DFT results

the reaction Ru(tmm)(CO)3* → Ru(CO)3* + tmm* on Ru(0001) precovered with 1.9 tmm per nm² (1.59 nm² cell, tmm: trimethylenemethane) was studied in r2SCAN+rVV10//rev-vdW-DF2 (remark: the same calculation in rev-vdW-DF2 missed its lab check on clean surfaces' barriers; DFT didn't follow the whole path; the clean surface's value is doubtful; it binds differently on the clean surface), where its E_TS(covered) − E_TS(clean), both relative to the gas phase equals 1.08 eV.